Calculated properties

zircon-type HfSiO4, complex formed by a P dopant on a Si site and a Si-on-Hf antisite (P_Si–Si_Hf), in its lowest form at each charge; r2SCAN meta-GGA (remark: not checked against measurements); (+/0) thermodynamic transition level above the valence band edge 4.15 eV; pressure coefficient of the (+1/0) transition level relative to the valence band maximum 68 meV/GPa; pressure derivative of the (+1/0) level depth below the conduction-band minimum -43 meV/GPa
macedonite (PbTiO3), Ni dopant on a Ti site (Ni_Ti); HSE06 hybrid DFT (remark: less sure for a partly filled d or f shell; the host's gap is unsure; this method missed its lab check); (−/2−) thermodynamic transition level above the valence band edge 0.38 eV; (−/2−) thermodynamic transition level below the conduction band edge 2.74 eV
diamond (C), Zn interstitial defect (Zn_i); r2SCAN with HSE06 band edges (remark: a lower state may be missing; not converged with the cell's size; the host's gap may be too narrow); acceptor ionization energy (0/−) 2.81 eV; (0/−) thermodynamic transition level below the conduction band edge 2.49 eV
bixbyite In2O3 [Ia-3], N interstitial defect (N_i), net spin 2 μB at charge +1 and 1 μB at charge 0; HSE06 hybrid DFT; (+/0) thermodynamic transition level above the valence band edge 2.21 eV; donor ionization energy (+/0) 0.40 eV
Cd atom dissolved interstitially in amorphous Si3N4, mean over cells' lowest sites; PBEsol on r2SCAN geometries (remark: not checked against measurements; a learned potential made the glass; the guest binds to a flaw of the glass in some cells); (2+/0) thermodynamic transition level above the valence band edge 1.15 eV
cubic Sc2O3 [Ia-3], Mg dopant on a Sc site (Mg_Sc), on the Sc site with 6 O neighbours at a mean 2.12 Å, net spin 1 μB at charge 0 and 0 μB at charge -1, in a metastable form at charge -1; HISS (remark: the same atoms are lower as another defect; this method missed its lab check); acceptor ionization energy (0/−) 1.32 eV; (0/−) thermodynamic transition level below the conduction band edge 5.33 eV
α-Al2O3 [R-3c], complex formed by a Hf dopant on an Al site and a H interstitial defect (Hf_Al–H_i), net spin 1 μB at charge -1 and 0 μB at charge -2, in a metastable form at charge -1; DD-r2SCAN; (−/2−) thermodynamic transition level above the valence band edge 8.08 eV; (−/2−) thermodynamic transition level below the conduction band edge 2.07 eV
4H-SiC, complex formed by a Mg dopant on a Si site and a Mg dopant on a Si site (Mg_Si–Mg_Si), on the hexagonal site of Si and the quasi-cubic site of Si, net spin 3 μB at charge -1 and 2 μB at charge -2, in a metastable form at charge -2; r2SCAN meta-GGA (remark: the spin is unsure; the pair isn't bound at some charges; this method missed its lab check); (−/2−) thermodynamic transition level above the valence band edge 0.81 eV; (−/2−) thermodynamic transition level below the conduction band edge 1.80 eV
tetragonal GaAlSb2 [P-4m2], H dopant on a Sb site (H_Sb), an ordered alloy; HSE06 hybrid DFT (remark: spin-orbit coupling matters here, and is left out); (0/2−) thermodynamic transition level above the valence band edge 0.66 eV; (0/2−) thermodynamic transition level below the conduction band edge 0.44 eV
monoclinic HfO2, oxygen divacancy (V_O–V_O), on the O site with 4 Hf neighbours at a mean 2.20 Å and the O site with 3 Hf neighbours at a mean 2.08 Å, net spin 1 μB at charge +1 and 0 μB at charge 0; DD-r2SCAN; (+/0) thermodynamic transition level above the valence band edge 4.68 eV; donor ionization energy (+/0) 1.90 eV
hexagonal La2O3 [P-3m1], vanadium (V, which isn't a vacancy) on La's site, net spin 0 μB at charge +2 and 1 μB at charge +1; r2SCAN meta-GGA (remark: this method missed its lab check); (2+/+) thermodynamic transition level above the valence band edge 2.17 eV; (2+/+) thermodynamic transition level below the conduction band edge 2.06 eV
α-quartz SiO2 [P3221], Zr on Si's site next to interstitial H, net spin 1 μB at charge 0 and 0 μB at charge -1, in a metastable form at charge 0; r2SCAN meta-GGA (remark: one charge is never the lowest (negative U); this method missed its lab check); acceptor ionization energy (0/−) 3.14 eV; (0/−) thermodynamic transition level below the conduction band edge 3.46 eV